Computed values

Q: What does PBEsol give for CdMn₂SSe₂ [No. 44] (remark: not the ground state)?
A: The maximum spin magnetic moment on a single atom is 4.295 μ_B.

Q: What does r2SCAN give for BiVCl₆ [No. 148] (uniaxially strained by -1% along [0001])?
A: The maximum spin magnetic moment on a single atom is 1.860 μ_B, the energy relative to the unstrained structure is 0.397 meV atom⁻¹ and the applied uniaxial stress (σ > 0 for tension) is -0.434 GPa.

Task: estimate the HISS result for NaAc2FeSe6 [Fm-3m].
Answer: maximum spin magnetic moment on a single atom 3.561 μ_B

Task: estimate the HISS result for HoInSe2 [R-3m].
Answer: maximum spin magnetic moment on a single atom 4.008 μ_B

Q: What does r2SCAN give for CdCoF5 [Immm] (spins alternating (110) planes)?
A: The maximum spin magnetic moment on a single atom is 3.205 μ_B and the energy relative to the ferromagnetically initialized state is -99.63 meV per Co atom.

Q: What does r2SCAN give for rhombohedral bismuth iron oxide [No. 161] (shear strain of +3.6% between the [1-100] and [11-20] directions)?
A: The maximum spin magnetic moment on a single atom is 3.878 μ_B, the energy relative to the unstrained structure is 2.572 meV atom⁻¹ and the tangential stress is 1.839 GPa.
Experimentally, unstrained BiFeO3 (R3c) has an ordered moment of 3.75 μB (for Fe).

Q: What does LMBJ give for Ca₂MnO₃ [No. 71]?
A: The maximum spin magnetic moment on a single atom is 4.512 μ_B.

Task: estimate the LAK result for Ca2RhZnO6 [C2/m] (at 10 GPa).
Answer: maximum spin magnetic moment on a single atom 1.448 μ_B

Q: What does r2SCAN give for InCrFCl₂ [No. 123] (magnetic configuration: parallel)?
A: The maximum spin magnetic moment on a single atom is 3.090 μ_B.

Task: estimate the r2SCAN result for V₃S₂Se₄ [No. 156] (cell parameters taken from Mo₃S₂Se₄).
Answer: maximum spin magnetic moment on a single atom 1.027 μ_B

Task: estimate the HSE06 result for PbMoF₆ [No. 225].
Answer: maximum spin magnetic moment on a single atom 1.761 μ_B

Q: What does SOGGA11 give for Zr₂FeZn₃ [No. 194] (remark: doubtful)?
A: The maximum spin magnetic moment on a single atom is 1.620 μ_B.

Task: estimate the mBEEF result for CrGa [Fd-3m] (on the lattice of CrAl).
Answer: maximum spin magnetic moment on a single atom 3.342 μ_B

Task: estimate the r2SCAN result for CdVF₆ [No. 225] (AFM, alternating (001) planes).
Answer: maximum spin magnetic moment on a single atom 0.947 μ_B

Task: estimate the LDA+U result for Eu2H3Cl [P-3m1] (+2.4% biaxial strain in the (0001) plane, other dimensions held).
Answer: maximum spin magnetic moment on a single atom 6.742 μ_B

Q: What does r2SCAN give for FeCSi [No. 12] (AFM, alternating (010) planes)?
A: The maximum spin magnetic moment on a single atom is 0.982 μ_B and the E − EFM (reference started ferromagnetic) is -26.62 meV per Fe atom.